Simulation summary

Co [No. 225], tensile loading in the [111] direction, uniaxial stress state by DFT-PBEsol (remark: not checked against measurements; approximate; only a few wavevectors were tested) → Cauchy stress at the first lattice instability (soft-phonon type) 29.8 GPa, tensile engineering strain at first instability 10.3 %
WC [P-6m2], WC-type structure, in compression along [10-10], other stresses relaxed by DFT-r2SCAN (remark: not checked against measurements; approximate; only a few wavevectors were tested) → Cauchy stress at the first lattice instability (elastic type) 109.1 GPa, compressive engineering strain at first instability 15.8 %